r2SCAN gives Ag2Cl3HgI (P1, no. 1) an electron effective mass m* of 0.37 m_0. TM gives Cs2IKO (P4/mmm, no. 123) an electron effective mass m* of 0.35 m_0. r²SCAN+rVV10 predicts that Cd4MgSe2Te3 (Imm2, no. 44) has an electron effective mass m* of 0.12 m_0. MS1 predicts that CSi9 (I-4, no. 82) (remark: doubtful) has an electron effective mass m* of 0.28 m_0. HLE17 predicts that Cs2ZnSnTe4 (I-42m) has an electron effective mass m* of 0.63 m_0. PBEsol gives RbMgCsF4 (I4mm) an electron effective mass m* of 0.46 m_0. LDA gives KRbZnSe2 (Ima2) an electron effective mass m* of 0.21 m_0. PBEsol predicts that Au2Se2SiTe2Zn (C2, no. 5) (remark: doubtful) has an electron effective mass m* of 0.38 m_0. r2SCAN gives Cd3Hg2MgSe6 (P3m1, no. 156) an electron effective mass m* of 0.06 m_0. PBEsol gives Br4HgPbTl2 (C2/m, no. 12) an electron effective mass m* of 0.30 m_0. SG4 predicts that KRb3Br2Cl2F4 (Amm2) has an electron effective mass m* of 1.31 m_0. PBEsol gives Cu2MgS2Se2Si (Fmm2, no. 42) an electron effective mass m* of 0.18 m_0. r²SCAN+D3(BJ) predicts that BrCl3Sb4Se4 (Cm, no. 8) has an electron effective mass m* of 0.31 m_0. r2SCAN gives Cl4CsK2Tl (P2/m, no. 10) an electron effective mass m* of 0.72 m_0. PBEsol predicts that Ag3Se4V (P-43m, no. 215) (remark: doubtful) has an electron effective mass m* of 3.60 m_0. r2SCAN gives Ba3SrZn4O8 (Pm) an electron effective mass m* of 0.35 m_0. MGGAC predicts that Br4HfN4Ti3 (Pm, no. 6) has an electron effective mass m* of 1.28 m_0. r2SCAN predicts that Ag3ScIn2Te6 (C2) has an electron effective mass m* of 0.29 m_0. LAK predicts that Cl2PtS2 (C2/m, no. 12) (remark: doubtful) has an electron effective mass m* of 0.44 m_0. r2SCAN gives Al4AsInSb4 (R3m, no. 160) an electron effective mass m* of 0.10 m_0. r2SCAN gives Co2P2SeS (P21) (remark: doubtful: two programs disagree under PBEsol) an electron effective mass m* of 3.44 m_0. PBEsol gives NaS2Sb (R3m, no. 160) an electron effective mass m* of 0.22 m_0. mBJ predicts that CuAgGeS2Te (Cm) has an electron effective mass m* of 0.20 m_0. r²SCAN+D3(BJ)-ATM gives BiIn2S6Sb (Pmn2_1, no. 31) an electron effective mass m* of 0.42 m_0.